First-principles data

Within r2SCAN, argon trapped by the silicon vacancy in Si1 Ti1 (space group Pnma) (Ar next to 5 Ti and 2 Si) is found to have a ħω_min of the three Ar normal modes (frozen host) of 20 meV, an energy quantum of the second-highest of the three localised argon vibrations with the host held fixed of 21 meV and an energy of the highest of the three local vibrational modes of Ar in a frozen host lattice of 43 meV.